Relaxed structures from a DFT study of In on Si's site at the Si core of the Frank partial of vacancy type in SiC (P63mc)

They can include metastable forms and reference structures, such as a clean host or a free molecule. Learned potentials proposed many of the starting structures, and made any amorphous part.

The defect in the perfect supercell (C384InSi383, charge +1), relaxed in r2SCAN:
768
Lattice="15.992 -20.1532 0 15.992 20.1532 0 0 0 12.3107" pbc="T T T"
In 15.988 -20.136 0.01
C 15.992 -18.023 -0.001
Si 17.779 -17.584 0.007
C 17.793 -15.698 0.003
Si 15.992 -15.109 -0.001
C 10.66 -13.224 -0.001
C 15.992 -13.217 0
C 21.323 -13.225 0.001
Si 14.214 -12.587 -0.001
Si 19.547 -12.589 0
C 8.884 -10.701 0
C 14.215 -10.694 0
C 19.547 -10.696 0
Si 10.66 -10.074 0
Si 15.992 -10.072 0
Si 21.323 -10.076 0
C 10.661 -8.187 0
C 15.992 -8.184 0
C 21.323 -8.188 -0.001
Si 7.109 -7.561 0.001
Si 12.438 -7.556 0
Si 17.769 -7.555 0
Si 23.1 -7.559 -0.001
C 7.111 -5.667 0.001
C 12.439 -5.662 0
C 17.769 -5.661 -0.001
Si 5.334 -5.045 0.001
Si 10.663 -5.039 0
Si 15.992 -5.038 -0.001
C 5.337 -3.156 0.002
C 10.664 -3.151 0.001
C 15.993 -3.15 -0.001
Si 3.557 -2.531 0.002
Si 8.888 -2.521 0.001
Si 14.216 -2.519 0
C 3.556 -0.633 0.008
C 8.889 -0.626 0.003
C 14.217 -0.625 0.001
C 19.544 -0.625 -0.001
Si 5.335 -0.003 0.007
Si 10.665 -0.002 0.002
Si 15.993 -0.001 0
C 5.332 1.887 0.004
C 10.663 1.886 0.001
C 15.993 1.886 0
Si 7.109 2.519 0.003
Si 12.44 2.518 0.001
Si 17.769 2.518 -0.001
C 7.109 4.413 0.002
C 12.439 4.411 0
C 17.769 4.411 -0.001
C 28.432 4.421 -0.001
Si 5.332 5.04 0.001
Si 10.662 5.036 0
Si 15.992 5.035 -0.001
C 10.661 6.924 0
C 15.992 6.922 -0.001
C 21.323 6.924 -0.001
Si 8.884 7.556 0
Si 14.215 7.553 -0.001
Si 19.546 7.554 -0.001
Si 24.875 7.558 -0.001
C 8.884 9.45 0
C 14.215 9.447 -0.001
C 19.546 9.447 0
Si 10.661 10.072 -0.001
Si 15.992 10.069 0
Si 21.324 10.071 0
C 15.992 11.956 -0.001
C 21.325 11.958 0
Si 17.769 12.588 0.001
C 17.769 14.482 0.001
C 15.991 17.016 0.002
Si 15.1 -17.582 1.549
Si 13.32 -15.097 1.542
Si 18.665 -15.097 1.542
C 13.322 -13.213 1.539
C 18.661 -13.213 1.544
Si 11.546 -12.589 1.538
Si 16.881 -12.587 1.539
C 11.548 -10.696 1.539
C 16.881 -10.694 1.539
C 22.211 -10.701 1.539
Si 7.996 -10.079 1.539
Si 13.326 -10.073 1.539
Si 18.658 -10.073 1.54
C 7.997 -8.191 1.539
C 13.327 -8.185 1.539
C 18.658 -8.185 1.538
C 23.987 -8.19 1.538
Si 9.774 -7.558 1.54
Si 15.104 -7.555 1.539
Si 20.434 -7.557 1.538
Si 25.764 -7.562 1.537
C 9.775 -5.663 1.539
C 15.104 -5.661 1.538
C 20.434 -5.662 1.537
C 25.763 -5.667 1.536
Si 7.998 -5.041 1.54
Si 13.327 -5.038 1.538
Si 18.657 -5.038 1.537
Si 23.987 -5.041 1.536
C 2.684 -3.177 1.543
C 8 -3.153 1.541
C 13.328 -3.15 1.539
C 18.657 -3.15 1.538
C 23.986 -3.152 1.536
C 29.307 -3.176 1.548
Si 6.224 -2.522 1.542
Si 11.552 -2.52 1.539
Si 16.881 -2.519 1.538
Si 22.209 -2.52 1.536
Si 27.533 -2.524 1.538
C 6.227 -0.627 1.544
C 11.553 -0.626 1.54
C 16.881 -0.625 1.538
C 22.207 -0.626 1.537
Si 8.002 -0.002 1.542
Si 13.329 -0.001 1.54
Si 18.657 -0.001 1.538
Si 23.983 0 1.538
Si 29.285 -0.004 1.549
C 2.667 1.889 1.542
C 7.999 1.887 1.541
C 13.328 1.886 1.539
C 18.657 1.887 1.538
C 23.986 1.887 1.537
C 29.319 1.891 1.537
Si 4.444 2.521 1.545
Si 9.775 2.518 1.541
Si 15.104 2.518 1.539
Si 20.433 2.518 1.538
Si 25.763 2.52 1.537
C 4.446 4.416 1.543
C 9.774 4.412 1.539
C 15.104 4.411 1.538
C 20.434 4.412 1.538
C 25.764 4.414 1.537
Si 7.997 5.037 1.54
Si 13.327 5.035 1.538
Si 18.657 5.035 1.538
Si 23.988 5.038 1.537
C 7.996 6.925 1.539
C 13.327 6.923 1.538
C 18.658 6.923 1.538
C 23.988 6.926 1.538
Si 6.22 7.558 1.54
Si 11.55 7.554 1.538
Si 16.881 7.553 1.538
Si 22.211 7.555 1.538
C 11.549 9.448 1.538
C 16.881 9.447 1.538
C 22.212 9.449 1.539
Si 7.996 10.074 1.539
Si 13.327 10.07 1.538
Si 18.658 10.07 1.539
C 13.326 11.958 1.538
C 18.659 11.958 1.539
Si 15.104 12.588 1.537
Si 20.438 12.587 1.54
C 15.102 14.482 1.538
C 20.441 14.479 1.54
Si 13.322 15.098 1.54
Si 18.665 15.099 1.539
C 15.092 -15.697 1.559
C 27.506 -0.629 1.552
Si 2.696 -0.008 1.579
Si 16.904 17.611 1.57
C 1.006 -0.71 1.732
C 15.991 -18.263 3.076
Si 17.77 -17.629 3.08
C 17.768 -15.732 3.078
Si 15.991 -15.096 3.084
C 10.66 -13.225 3.077
C 15.995 -13.212 3.082
C 21.324 -13.225 3.079
Si 14.215 -12.588 3.078
Si 19.548 -12.588 3.081
C 8.884 -10.701 3.078
C 14.215 -10.695 3.078
C 19.547 -10.695 3.08
Si 10.661 -10.075 3.078
Si 15.993 -10.072 3.079
Si 21.324 -10.076 3.079
C 10.662 -8.188 3.078
C 15.992 -8.185 3.078
C 21.323 -8.188 3.077
Si 7.109 -7.561 3.079
Si 12.439 -7.556 3.078
Si 17.769 -7.555 3.078
Si 23.099 -7.559 3.077
C 7.111 -5.666 3.079
C 12.439 -5.662 3.078
C 17.769 -5.661 3.076
C 23.099 -5.664 3.075
Si 5.334 -5.044 3.079
Si 10.663 -5.039 3.078
Si 15.992 -5.038 3.076
Si 21.322 -5.04 3.075
Si 26.65 -5.045 3.075
C 5.339 -3.156 3.082
C 10.664 -3.151 3.079
C 21.321 -3.151 3.076
C 26.647 -3.156 3.078
C 15.993 -3.15 3.077
Si 3.565 -2.523 3.082
Si 8.888 -2.521 3.079
Si 14.216 -2.519 3.077
Si 19.545 -2.519 3.076
Si 24.871 -2.522 3.075
C 3.598 -0.627 3.106
C 8.89 -0.626 3.081
C 14.217 -0.625 3.078
C 19.544 -0.625 3.076
C 24.864 -0.627 3.079
C 30.207 -0.632 3.075
Si 0.01 -0.006 3.11
Si 5.354 0 3.094
Si 10.665 -0.001 3.08
Si 15.993 -0.001 3.078
Si 21.32 -0.001 3.077
Si 26.637 0.002 3.087
C 5.338 1.889 3.083
C 10.664 1.887 3.079
C 15.993 1.886 3.077
C 21.322 1.887 3.076
C 26.649 1.889 3.078
Si 7.112 2.521 3.081
Si 12.44 2.518 3.078
Si 17.769 2.518 3.077
Si 23.098 2.519 3.076
Si 28.428 2.523 3.076
C 7.111 4.414 3.08
C 12.439 4.411 3.078
C 17.769 4.411 3.077
C 23.099 4.413 3.076
C 28.427 4.418 3.078
Si 5.333 5.039 3.08
Si 10.662 5.036 3.078
Si 15.992 5.035 3.076
Si 21.322 5.036 3.076
Si 26.651 5.04 3.076
C 10.662 6.924 3.078
C 15.992 6.922 3.077
C 21.323 6.924 3.077
Si 8.885 7.555 3.078
Si 14.215 7.553 3.077
Si 19.546 7.554 3.077
Si 24.876 7.558 3.077
C 8.884 9.45 3.077
C 14.215 9.446 3.077
C 19.546 9.448 3.078
Si 10.661 10.071 3.077
Si 15.993 10.069 3.077
Si 21.324 10.072 3.079
C 10.659 11.959 3.076
C 15.992 11.957 3.077
C 21.324 11.96 3.079
Si 12.437 12.586 3.078
Si 17.77 12.588 3.079
C 12.434 14.478 3.079
C 17.77 14.48 3.079
Si 15.989 15.098 3.081
C 15.986 16.977 3.09
Si 14.214 17.624 3.073
Si 15.104 -17.629 4.616
C 15.103 -15.734 4.619
Si 13.325 -15.112 4.616
Si 18.658 -15.112 4.617
C 13.327 -13.223 4.616
C 18.659 -13.223 4.618
Si 11.549 -12.593 4.615
Si 16.883 -12.587 4.619
C 11.55 -10.699 4.616
C 16.882 -10.694 4.618
C 22.212 -10.701 4.617
Si 7.996 -10.078 4.617
Si 13.327 -10.074 4.617
Si 18.659 -10.073 4.618
C 7.997 -8.19 4.617
C 13.327 -8.186 4.617
C 18.657 -8.185 4.616
C 23.987 -8.191 4.615
Si 9.774 -7.558 4.617
Si 15.104 -7.555 4.617
Si 20.434 -7.557 4.616
Si 25.764 -7.562 4.615
C 9.775 -5.664 4.617
C 15.104 -5.661 4.616
C 20.434 -5.662 4.615
C 25.762 -5.668 4.614
Si 7.999 -5.041 4.617
Si 13.328 -5.038 4.616
Si 18.657 -5.038 4.615
Si 23.986 -5.042 4.614
C 2.667 -3.154 4.618
C 8.002 -3.153 4.619
C 13.329 -3.15 4.617
C 18.657 -3.15 4.615
C 23.984 -3.153 4.614
C 29.315 -3.157 4.614
Si 6.227 -2.522 4.62
Si 11.553 -2.52 4.617
Si 16.88 -2.519 4.615
Si 22.207 -2.52 4.614
Si 27.538 -2.522 4.613
C 0.891 -0.629 4.646
C 6.238 -0.627 4.629
C 11.553 -0.625 4.618
C 16.88 -0.625 4.616
C 22.206 -0.626 4.615
C 27.536 -0.627 4.615
Si 2.672 -0.002 4.626
Si 8.008 -0.001 4.624
Si 13.329 -0.001 4.618
Si 18.656 -0.001 4.615
Si 23.981 0 4.618
Si 29.315 -0.002 4.614
C 2.666 1.888 4.62
C 8.001 1.887 4.62
C 13.328 1.887 4.617
C 18.657 1.887 4.615
C 23.985 1.888 4.615
C 29.317 1.888 4.614
Si 4.445 2.519 4.62
Si 9.777 2.519 4.619
Si 15.105 2.518 4.617
Si 20.433 2.519 4.615
Si 25.762 2.522 4.616
C 4.443 4.414 4.618
C 9.775 4.412 4.617
C 15.104 4.411 4.616
C 20.434 4.412 4.615
C 25.763 4.415 4.616
Si 7.998 5.037 4.618
Si 13.327 5.035 4.616
Si 18.657 5.035 4.615
Si 23.986 5.038 4.615
C 7.997 6.925 4.617
C 13.327 6.922 4.616
C 18.658 6.923 4.616
C 23.988 6.926 4.616
Si 6.22 7.558 4.617
Si 11.55 7.554 4.616
Si 16.881 7.553 4.615
Si 22.211 7.556 4.616
C 11.549 9.447 4.616
C 16.881 9.446 4.616
C 22.212 9.449 4.617
Si 7.996 10.074 4.617
Si 13.327 10.068 4.616
Si 18.658 10.071 4.617
C 13.325 11.956 4.616
C 18.658 11.959 4.617
Si 15.102 12.585 4.617
Si 20.435 12.591 4.617
C 15.099 14.476 4.618
C 20.435 14.486 4.617
Si 13.323 15.106 4.614
Si 18.657 15.11 4.616
Si 16.88 17.629 4.619
C 15.989 -18.263 6.156
Si 17.769 -17.633 6.159
C 17.769 -15.738 6.157
Si 15.992 -15.111 6.155
C 10.661 -13.226 6.155
C 15.993 -13.222 6.156
C 21.324 -13.226 6.156
Si 14.216 -12.592 6.155
Si 19.547 -12.593 6.156
C 8.885 -10.702 6.155
C 14.216 -10.698 6.155
C 19.547 -10.699 6.156
Si 10.662 -10.076 6.156
Si 15.993 -10.072 6.156
Si 21.323 -10.077 6.156
C 10.662 -8.188 6.155
C 15.992 -8.185 6.155
C 21.322 -8.188 6.154
Si 7.108 -7.559 6.156
Si 12.439 -7.556 6.156
Si 17.769 -7.555 6.155
Si 23.099 -7.559 6.154
C 7.109 -5.665 6.156
C 12.44 -5.662 6.155
C 17.769 -5.661 6.154
C 23.098 -5.665 6.153
Si 5.332 -5.042 6.156
Si 10.663 -5.039 6.155
Si 15.992 -5.038 6.154
Si 21.321 -5.04 6.153
Si 26.65 -5.044 6.151
C 5.334 -3.153 6.157
C 10.665 -3.151 6.157
C 21.32 -3.152 6.153
C 26.649 -3.155 6.151
C 15.993 -3.15 6.155
Si 3.557 -2.522 6.156
Si 8.89 -2.521 6.156
Si 14.216 -2.519 6.155
Si 19.544 -2.519 6.153
Si 24.872 -2.521 6.151
C 3.563 -0.627 6.162
C 8.895 -0.626 6.16
C 14.217 -0.625 6.156
C 19.543 -0.626 6.154
C 24.871 -0.626 6.152
C 30.202 -0.628 6.153
Si 5.339 -0.001 6.161
Si 10.669 -0.001 6.159
Si 15.993 -0.001 6.156
Si 21.318 0 6.154
Si 26.649 -0.001 6.153
Si 31.976 0.004 6.157
C 5.333 1.887 6.159
C 10.665 1.887 6.157
C 15.993 1.886 6.155
C 21.321 1.887 6.153
C 26.651 1.888 6.153
Si 7.111 2.519 6.158
Si 12.441 2.518 6.156
Si 17.769 2.518 6.155
Si 23.097 2.52 6.154
Si 28.429 2.52 6.154
C 7.109 4.413 6.157
C 12.439 4.412 6.155
C 17.769 4.411 6.154
C 23.098 4.413 6.154
C 28.429 4.415 6.154
Si 5.331 5.038 6.156
Si 10.663 5.036 6.155
Si 15.992 5.035 6.154
Si 21.321 5.037 6.154
Si 26.652 5.04 6.153
C 10.662 6.923 6.155
C 15.992 6.922 6.155
C 21.323 6.924 6.155
Si 8.885 7.556 6.155
Si 14.216 7.552 6.154
Si 19.546 7.554 6.154
Si 24.876 7.558 6.154
C 8.884 9.45 6.155
C 14.216 9.445 6.154
C 19.547 9.448 6.155
Si 10.661 10.071 6.155
Si 15.993 10.068 6.155
Si 21.323 10.073 6.156
C 10.66 11.959 6.154
C 15.993 11.955 6.154
C 21.324 11.962 6.155
Si 12.437 12.588 6.154
Si 17.769 12.589 6.155
C 12.434 14.482 6.152
C 17.768 14.485 6.155
Si 15.989 15.104 6.153
C 15.988 16.992 6.154
Si 14.212 17.629 6.151
Si 15.102 -17.629 7.696
C 15.103 -15.735 7.692
Si 13.325 -15.112 7.693
Si 18.657 -15.112 7.696
C 13.327 -13.224 7.694
C 18.659 -13.223 7.694
Si 11.549 -12.593 7.693
Si 16.883 -12.587 7.692
C 11.55 -10.699 7.694
C 16.882 -10.694 7.693
C 22.211 -10.701 7.694
Si 7.996 -10.078 7.694
Si 13.327 -10.074 7.694
Si 18.659 -10.073 7.694
C 7.997 -8.19 7.694
C 13.327 -8.186 7.694
C 18.658 -8.185 7.693
C 23.987 -8.191 7.693
Si 9.774 -7.558 7.694
Si 15.104 -7.555 7.694
Si 20.434 -7.557 7.694
Si 25.764 -7.562 7.692
C 9.775 -5.663 7.694
C 15.104 -5.661 7.694
C 20.434 -5.662 7.692
C 25.762 -5.668 7.69
Si 7.998 -5.041 7.694
Si 13.328 -5.038 7.694
Si 18.657 -5.038 7.692
Si 23.985 -5.042 7.69
C 2.665 -3.154 7.695
C 8.001 -3.153 7.695
C 13.329 -3.15 7.695
C 18.657 -3.15 7.693
C 23.984 -3.153 7.69
C 29.313 -3.159 7.688
Si 6.225 -2.522 7.694
Si 11.553 -2.52 7.695
Si 16.881 -2.519 7.693
Si 22.207 -2.52 7.691
Si 27.536 -2.524 7.688
C 0.889 -0.631 7.666
C 6.232 -0.627 7.694
C 11.554 -0.625 7.697
C 16.881 -0.625 7.694
C 22.204 -0.626 7.69
C 27.534 -0.628 7.689
Si 2.668 0 7.697
Si 8.007 -0.001 7.697
Si 13.33 -0.001 7.696
Si 18.656 -0.001 7.694
Si 23.979 0 7.688
Si 29.312 -0.003 7.693
C 2.665 1.888 7.698
C 8 1.887 7.696
C 13.328 1.887 7.695
C 18.657 1.887 7.693
C 23.985 1.888 7.691
C 29.316 1.887 7.693
Si 4.444 2.519 7.697
Si 9.776 2.519 7.696
Si 15.105 2.518 7.694
Si 20.433 2.519 7.693
Si 25.762 2.522 7.691
C 4.442 4.414 7.696
C 9.774 4.412 7.695
C 15.104 4.411 7.694
C 20.434 4.412 7.693
C 25.763 4.415 7.691
Si 7.997 5.037 7.694
Si 13.327 5.035 7.694
Si 18.657 5.035 7.693
Si 23.986 5.038 7.692
C 7.997 6.925 7.694
C 13.327 6.922 7.694
C 18.658 6.923 7.693
C 23.988 6.926 7.693
Si 6.22 7.558 7.694
Si 11.55 7.554 7.694
Si 16.881 7.553 7.693
Si 22.211 7.556 7.693
C 11.549 9.447 7.694
C 16.881 9.446 7.694
C 22.212 9.45 7.693
Si 7.996 10.074 7.694
Si 13.326 10.068 7.693
Si 18.658 10.071 7.694
C 13.325 11.955 7.691
C 18.658 11.959 7.693
Si 15.101 12.584 7.692
Si 20.435 12.591 7.695
C 15.098 14.475 7.689
C 20.435 14.486 7.695
Si 13.322 15.105 7.689
Si 18.656 15.108 7.694
Si 16.878 17.627 7.687
C 15.989 -18.263 9.235
Si 17.767 -17.629 9.238
C 17.768 -15.732 9.237
Si 15.99 -15.097 9.227
C 10.66 -13.225 9.232
C 15.995 -13.213 9.229
C 21.324 -13.225 9.233
Si 14.215 -12.588 9.232
Si 19.548 -12.589 9.231
C 8.884 -10.701 9.232
C 14.215 -10.695 9.232
C 19.547 -10.696 9.232
Si 10.661 -10.075 9.233
Si 15.993 -10.072 9.233
Si 21.324 -10.076 9.233
C 10.662 -8.187 9.232
C 15.992 -8.185 9.232
C 21.323 -8.188 9.232
Si 7.109 -7.56 9.233
Si 12.439 -7.556 9.233
Si 17.769 -7.555 9.233
Si 23.099 -7.559 9.232
C 7.11 -5.666 9.233
C 12.439 -5.662 9.233
C 17.769 -5.661 9.232
C 23.099 -5.664 9.231
Si 5.333 -5.045 9.233
Si 10.663 -5.039 9.233
Si 15.992 -5.038 9.232
Si 21.322 -5.04 9.231
Si 26.65 -5.046 9.227
C 5.338 -3.156 9.234
C 10.664 -3.151 9.234
C 21.322 -3.151 9.231
C 26.646 -3.158 9.225
C 15.993 -3.15 9.233
Si 3.561 -2.525 9.231
Si 8.888 -2.52 9.234
Si 14.217 -2.519 9.233
Si 19.545 -2.519 9.231
Si 24.87 -2.522 9.227
C 3.586 -0.63 9.219
C 8.889 -0.626 9.237
C 14.217 -0.625 9.234
C 19.544 -0.625 9.232
C 24.859 -0.627 9.223
C 30.201 -0.636 9.23
Si 0 -0.003 9.204
Si 5.351 0.002 9.234
Si 10.666 -0.001 9.236
Si 15.993 -0.001 9.234
Si 21.32 -0.001 9.231
Si 26.631 0.001 9.218
C 5.335 1.888 9.235
C 10.663 1.887 9.234
C 15.993 1.886 9.233
C 21.322 1.887 9.231
C 26.647 1.889 9.227
Si 7.112 2.521 9.236
Si 12.44 2.518 9.234
Si 17.769 2.518 9.233
Si 23.098 2.519 9.231
Si 28.427 2.521 9.233
C 7.11 4.414 9.234
C 12.439 4.411 9.233
C 17.769 4.411 9.232
C 23.099 4.413 9.231
C 28.426 4.417 9.23
Si 5.332 5.039 9.233
Si 10.662 5.036 9.233
Si 15.992 5.035 9.232
Si 21.322 5.036 9.231
Si 26.651 5.04 9.23
C 10.661 6.923 9.233
C 15.992 6.922 9.233
C 21.323 6.924 9.232
Si 8.885 7.555 9.233
Si 14.215 7.553 9.232
Si 19.546 7.554 9.232
Si 24.875 7.558 9.232
C 8.884 9.449 9.233
C 14.215 9.446 9.232
C 19.546 9.448 9.232
Si 10.661 10.071 9.232
Si 15.992 10.069 9.233
Si 21.323 10.072 9.233
C 10.659 11.958 9.231
C 15.992 11.957 9.232
C 21.324 11.96 9.232
Si 12.436 12.585 9.229
Si 17.77 12.587 9.232
C 12.433 14.476 9.225
C 17.769 14.48 9.232
Si 15.986 15.095 9.225
C 15.983 16.973 9.218
Si 14.21 17.619 9.227
C 1.001 -0.715 10.569
C 27.497 -0.629 10.746
Si 16.897 17.603 10.733
Si 15.096 -17.585 10.767
C 15.091 -15.697 10.753
Si 13.32 -15.098 10.766
Si 18.664 -15.098 10.77
C 13.321 -13.213 10.771
C 18.661 -13.213 10.769
Si 11.546 -12.589 10.771
Si 16.881 -12.587 10.771
C 11.548 -10.696 10.772
C 16.881 -10.694 10.772
C 22.211 -10.701 10.772
Si 7.996 -10.079 10.772
Si 13.326 -10.073 10.772
Si 18.658 -10.073 10.772
C 7.997 -8.19 10.772
C 13.327 -8.185 10.771
C 18.658 -8.185 10.771
C 23.987 -8.191 10.771
Si 9.774 -7.558 10.772
Si 15.104 -7.555 10.772
Si 20.435 -7.557 10.771
Si 25.764 -7.562 10.77
C 9.775 -5.663 10.772
C 15.104 -5.661 10.771
C 20.434 -5.662 10.77
C 25.763 -5.667 10.769
Si 7.998 -5.041 10.772
Si 13.327 -5.038 10.771
Si 18.657 -5.038 10.77
Si 23.987 -5.041 10.769
C 2.682 -3.177 10.772
C 8 -3.152 10.773
C 13.328 -3.15 10.772
C 18.657 -3.15 10.771
C 23.986 -3.152 10.769
C 29.305 -3.18 10.755
Si 6.223 -2.522 10.773
Si 11.552 -2.52 10.772
Si 16.881 -2.519 10.771
Si 22.209 -2.52 10.769
Si 27.531 -2.525 10.761
C 6.226 -0.627 10.777
C 11.553 -0.625 10.774
C 16.881 -0.625 10.772
C 22.207 -0.626 10.77
Si 2.694 -0.002 10.762
Si 8.002 -0.001 10.777
Si 13.329 -0.001 10.773
Si 18.657 -0.001 10.771
Si 23.982 -0.001 10.768
Si 29.273 -0.007 10.759
C 2.664 1.891 10.777
C 7.998 1.887 10.774
C 13.328 1.886 10.772
C 18.657 1.887 10.771
C 23.986 1.887 10.769
C 29.316 1.889 10.77
Si 4.444 2.522 10.775
Si 9.775 2.518 10.774
Si 15.104 2.518 10.772
Si 20.434 2.518 10.771
Si 25.763 2.52 10.77
C 4.446 4.417 10.772
C 9.774 4.412 10.773
C 15.104 4.411 10.771
C 20.434 4.412 10.771
C 25.764 4.414 10.77
Si 7.997 5.037 10.773
Si 13.327 5.035 10.771
Si 18.657 5.035 10.771
Si 23.988 5.038 10.77
C 7.996 6.925 10.773
C 13.327 6.923 10.772
C 18.658 6.923 10.771
C 23.988 6.926 10.771
Si 6.219 7.558 10.772
Si 11.55 7.554 10.771
Si 16.881 7.553 10.771
Si 22.211 7.555 10.771
C 11.549 9.448 10.771
C 16.881 9.447 10.771
C 22.212 9.449 10.771
Si 7.996 10.074 10.772
Si 13.327 10.07 10.771
Si 18.658 10.07 10.772
C 13.326 11.958 10.77
C 18.658 11.958 10.772
Si 15.104 12.587 10.772
Si 20.437 12.587 10.773
C 15.102 14.481 10.771
C 20.441 14.479 10.773
Si 13.32 15.096 10.762
Si 18.663 15.097 10.771
C 23.099 -5.664 12.308
Si 21.322 -5.039 12.308
Si 26.652 -5.044 12.307
C 21.322 -3.151 12.309
C 26.65 -3.154 12.307
Si 19.545 -2.519 12.309
Si 24.872 -2.521 12.307
C 29.974 -0.714 12.3
C 24.867 -0.627 12.308
Si 21.321 -0.001 12.309
Si 26.643 -0.001 12.307
C 21.322 1.887 12.309
C 26.651 1.888 12.308
Si 23.098 2.519 12.309
Si 28.43 2.524 12.309
C 23.099 4.413 12.309
Si 21.323 5.036 12.309
Si 26.653 5.04 12.309
C 10.66 11.959 12.309
Si 12.437 12.588 12.309
C 12.435 14.48 12.308
Si 15.991 15.115 12.309
Si 14.171 17.607 12.3
